Calculated properties

1. NiSi2 [Fm-3m], Bi on Ni's site: DFT (r2SCAN) (remark: not checked against measurements) solution energy of Bi relative to bulk Bi and bulk Ni 7.83 eV